Simulation summary

ScNi$_2$Al$_2$ (space group P4/nmm, No. 129) was studied in SevenNet-0 (machine-learned potential), where its shear modulus (Hill average) equals 19.98 GPa, its Young's modulus (Hill average) equals 56.50 GPa, its elastic constant C11 equals 123.2 GPa, its elastic constant C12 equals 106.5 GPa, its elastic constant C13 equals 102.6 GPa and its elastic constant C33 equals 119.4 GPa. AlGa$_2$Se$_3$ (space group P$\bar{1}$, No. 2) was studied in HSE06+D3(BJ), where its bulk modulus equals 37 GPa.